Calculated properties

Q: What does r2SCAN give for the scandium silver carbide Sc₃AgC [I4/mcm, No. 140]?
A: The ε″ (interband, 3 eV) is 12 and the ε″ (interband, 5 eV) is 8.7.

Q: What does r2SCAN give for Sr2ScO3Cl [P4/nmm]?
A: The bulk modulus is 80 GPa.

Task: estimate the r2SCAN result for Sr2MnPd3Sb4 [P-4m2].
Answer: average QTAIM atomic volume of Sr 19.8 Å3, average QTAIM atomic volume of Mn 16.0 Å3, average QTAIM atomic volume of Pd 23.1 Å3 and average QTAIM atomic volume of Sb 28.2 Å3

Task: estimate the r2SCAN+rVV10 result for AuAlS2 [Cmme].
Answer: theoretical smallest direct band-gap energy Eg,dir 2.50 eV and theoretical E_gap with SO coupling 2.36 eV

Q: What does r2SCAN give for the sodium erbium hafnium sulfide Na₂Er₂HfS₆ [C2/m, No. 12]?
A: The effective electron mass in the b direction is 0.51 m0, the electron effective mass at 3° from the a axis is 0.57 m0 and the electron effective mass in a direction tilted 3 degrees from the perpendicular to the ab plane is 1.1 m0.

Q: What does r2SCAN give for the La-In-Sn compound La₃InSn₄ [Fmm2, No. 42]?
A: The V/N is 29.7 A^3/atom.

Task: estimate the r2SCAN result for Ba2Mg3 [Fdd2].
Answer: PDOS(EF) of barium 5d orbitals per eV per atom of Ba 1.27

Task: estimate the r2SCAN result for Sr2CaTi3O9 [Pm].
Answer: average QTAIM atomic volume of Sr 15.2 Å3, average QTAIM atomic volume of Ca 11.8 Å3, average QTAIM atomic volume of Ti 6.7 Å3 and average QTAIM atomic volume of O 12.6 Å3

Q: What does r2SCAN give for the Mg-Ni-Ir compound Mg₂Ni₃Ir [P6₃/mmc, No. 194]?
A: The ε″ (interband, 3 eV) is 14 and the ε″ (interband, 5 eV) is 7.2.

Q: What does r2SCAN+rVV10 give for MgAl2Te3Se [P1]?
A: The number of 3p electrons per aluminum atom in filled states is 1.8, the number of 5s electrons per tellurium atom in filled states is 1.7, the tellurium 5s band centre (filled states only, valence band top at zero) is -10.47 eV, the number of 5p electrons per tellurium atom in filled states is 4.6, the tellurium 5p band centre (filled states only, valence band top at zero) is -1.78 eV and the number of 4p electrons per selenium atom in filled states is 4.8.

Task: estimate the r2SCAN+rVV10 result for KLaSe4 [P4/nbm].
Answer: electron mass m* in the basal (ab) plane 0.38 m0 and electron mass parallel to the c-axis 5.0 m0

Q: What does r2SCAN+rVV10 give for La2Te5 [Cmcm]?
A: The lightness in the CIE L*a*b* color space is 62, the a* is 18, the CIE 1976 b* coordinate is -1 and the CIE 1976 a,b chroma is 18.